DFT results

compound, space group, system, theory, remark, result
TaAgPtPd, "I-4m2, No. 119", -, r²SCAN, -, N(E) within ~0.2 eV of EF 0.823 states/eV per atom; mean magnitude of the group velocity on the Fermi surface 2.719 10⁵ m/s; direction-averaged ωp 3.991 eV; Drude plasma frequency for light polarized in the basal plane 4.621 eV; free-carrier plasma energy in the c direction 2.253 eV; direction-averaged ρλ 11.97 10⁻¹⁶ Ω m²
Ti4Al3, "I4/mmm, No. 139", constrained to the V4Al3 lattice, HSE, -, N(E) within ~0.2 eV of EF 0.667 states/eV per atom
Hf3FeRh2, "P4/mmm, No. 123", -, GGA-PBEsol, -, N(E) within ~0.2 eV of EF 0.737 states/eV per atom; degree of spin polarisation around EF 14.95 %; Voigt–Reuss–Hill shear modulus 42.56 GPa; Young's modulus E in the Hill approximation 118.6 GPa; elastic stiffness c11 247.7 GPa; elastic stiffness c12 116.7 GPa
Ca2Pt2Sn, "Immm, No. 71", -, GGA-PBEsol, -, N(E) within ~0.2 eV of EF 0.511 states/eV per atom; Voigt–Reuss–Hill shear modulus 37.68 GPa; Young's modulus E in the Hill approximation 98.85 GPa; direction-averaged ωp 4.441 eV; direction-averaged ρλ 16.94 10⁻¹⁶ Ω m²; νH 0.312
Ni3Sb, "Pm-3m, No. 221", -, WC, -, N(E) within ~0.2 eV of EF 0.901 states/eV per atom; mean magnitude of the group velocity on the Fermi surface 2.718 10⁵ m/s
Ba2AuCu, "R3m, No. 160", -, HSE, -, N(E) within ~0.2 eV of EF 0.501 states/eV per atom; mean magnitude of the group velocity on the Fermi surface 3.892 10⁵ m/s; Voigt–Reuss–Hill shear modulus 7.95 GPa; Young's modulus E in the Hill approximation 20.79 GPa; elastic stiffness c11 43.03 GPa; elastic stiffness c12 18.16 GPa
GaAl4N3As2, "R3m, No. 160", -, MVS, -, N(E) within ~0.2 eV of EF 0.123 states/eV per atom
InP, I4/m, at 2 GPa, SOGGA, doubtful, N(E) within ~0.2 eV of EF 0.367 states/eV per atom